Computed values

tetragonal CrNi6Pd intermetallic in P4/mmm was studied in r²SCAN, where its single-crystal elastic constant C11 equals 263 GPa, its single-crystal elastic constant C12 equals 152 GPa, its single-crystal elastic constant C13 equals 145 GPa, its single-crystal elastic constant C33 equals 262 GPa, its single-crystal elastic constant C44 equals 123 GPa and its single-crystal elastic constant C66 equals 136 GPa.

Within r²SCAN, tetragonal barium niobium oxide Ba3Nb2O7 in I4/mmm is found to have an optical absorption per unit volume of a small spherical particle in water between 400 and 700 nm of 4.3 μm²/μm³ and an optical absorption per unit volume of a small spherical particle in water between 700 and 1350 nm of 40 μm²/μm³.